Computed values

At the PET-OMat-S (machine-learned potential) level, Ta4CoSi [I422] (-0.8% uniaxial strain along [110]) shows a strain energy of 0.781 meV per atom and a uniaxial normal stress (compression negative) of -1.965 GPa.
According to DFT-PBEsol, Cs2MoO2S2 [C2/c] (-2.4% biaxial strain in the (001) plane) has a strain energy of 2.969 meV per atom and a direction-averaged in-plane stress σ$_{ip}$ (positive for tension) of -0.742 GPa.
According to DFT-r2SCAN, TeO2 [Fdd2] (+3% shear strain between [100] and [010]) has a strain energy of 4.907 meV per atom and a shear component of the stress tensor of 3.311 GPa.
At the DFT-PBEsol level, Mg1 S1 Se4 Zn4 [I-4m2] (-1% uniaxial strain along [001]) shows a strain energy of 0.322 meV per atom and a uniaxial normal stress (compression negative) of -0.454 GPa.
According to DFT-r2SCAN, cubic Hf$_3$N$_4$ (+3% uniaxial strain along [110]) has a strain energy of 6.508 meV per atom and a uniaxial normal stress (compression negative) of 5.446 GPa.
According to PET-OMat-S+D3(BJ) (machine-learned potential), Al6 As5 Sb1 [P3m1] (+3% biaxial strain in the (0001) plane, other dimensions held) has a strain energy of 20.87 meV per atom and a direction-averaged in-plane stress σ$_{ip}$ (positive for tension) of 4.396 GPa.
At the PET-OMat-S (machine-learned potential) level, As4 Mg1 Sn2 Zn1 [I-4] (+2% biaxial strain in the (100) plane, other dimensions held) shows a strain energy of 7.198 meV per atom and a direction-averaged in-plane stress σ$_{ip}$ (positive for tension) of 1.969 GPa.
At the PET-MAD-S 1.6+D3(BJ) (machine-learned potential) level, Be1 O1 [I4/m] (+4.5% biaxial strain in the (001) plane) shows a strain energy of 37.44 meV per atom and a direction-averaged in-plane stress σ$_{ip}$ (positive for tension) of 15.79 GPa.
At the r²SCAN+D4 level, AlPS4 [I-4] (-1% biaxial strain in the (001) plane) shows a strain energy of 0.374 meV per atom and a direction-averaged in-plane stress σ$_{ip}$ (positive for tension) of -0.238 GPa.
At the DFT-PBEsol level, Sb2 Sn1 Zn1 [I-42d] (+3.6% biaxial strain in the (001) plane) shows a strain energy of 15.46 meV per atom and a direction-averaged in-plane stress σ$_{ip}$ (positive for tension) of 2.167 GPa.
According to EAM (force field), Pd1 Pt1 W1 [Cmcm] (+1.2% biaxial strain in the (100) plane) has a strain energy of 3.915 meV per atom and a direction-averaged in-plane stress σ$_{ip}$ (positive for tension) of 3.239 GPa.
At the GFN1-xTB (tight binding) level, β-Si$_3$N$_4$ [P6$_3$/m] (-2.25% uniaxial strain along [11-20], other dimensions held) shows a strain energy of 5.771 meV per atom and a uniaxial normal stress (compression negative) of -7.309 GPa.
At the DFT (LDA) level, γ-InSe [R3m] (+1.2% biaxial strain in the (0001) plane) shows a strain energy of 1.925 meV per atom and a direction-averaged in-plane stress σ$_{ip}$ (positive for tension) of 0.888 GPa.
According to optB88-vdW, Br5 I1 Li2 Te1 [Cm] (+2% uniaxial strain along [100]) has a strain energy of 1.172 meV per atom and a uniaxial normal stress (compression negative) of 0.629 GPa.
At the Stillinger-Weber (force field) level, cinnabar-type CdTe [P3121] (+0.5% uniaxial strain along [1-100]) shows a strain energy of 0.058 meV per atom and a uniaxial normal stress (compression negative) of 0.117 GPa.
At the WC level, LaInF6 [Fm-3m] (+1% biaxial strain in the (001) plane) shows a strain energy of 2.518 meV per atom and a direction-averaged in-plane stress σ$_{ip}$ (positive for tension) of 1.901 GPa.
At the MS-PBEl level, chalcopyrite CuBSe$_2$ (+3% uniaxial strain along [110]) shows a strain energy of 5.366 meV per atom and a uniaxial normal stress (compression negative) of 3.706 GPa.
According to DFT-r2SCAN, rhombohedral KNbO3 [R3m] (+1.5% uniaxial strain along [1-100], other dimensions held) has a strain energy of 2.035 meV per atom and a uniaxial normal stress (compression negative) of 3.273 GPa.
At the PET-OMat-S (machine-learned potential) level, Nb5 Pd1 [Cmmm] (-2% biaxial strain in the (010) plane) shows a strain energy of 9.813 meV per atom and a direction-averaged in-plane stress σ$_{ip}$ (positive for tension) of -4.610 GPa.
According to N12, RuAl2 [I4/mmm] (+2.25% uniaxial strain along [001], other dimensions held) has a strain energy of 5.238 meV per atom and a uniaxial normal stress (compression negative) of 5.390 GPa.
At the r²SCAN+rVV10 level, KNa4CuO2Se [P4/mmm] (-1.5% uniaxial strain along [001]) shows a strain energy of 1.403 meV per atom and a uniaxial normal stress (compression negative) of -1.507 GPa.
According to MS1, tetragonal KN$_3$ (-3% uniaxial strain along [100], other dimensions held) has a strain energy of 3.540 meV per atom and a uniaxial normal stress (compression negative) of -1.528 GPa.
According to AM05, SnGe [P3m1] (+1.5% biaxial strain in the (11-20) plane) has a strain energy of 4.300 meV per atom and a direction-averaged in-plane stress σ$_{ip}$ (positive for tension) of 1.608 GPa.
At the DFT-PBEsol level, InGaS2Se [Cm] (+1.5% biaxial strain in the (001) plane) shows a strain energy of 2.020 meV per atom and a direction-averaged in-plane stress σ$_{ip}$ (positive for tension) of 0.871 GPa.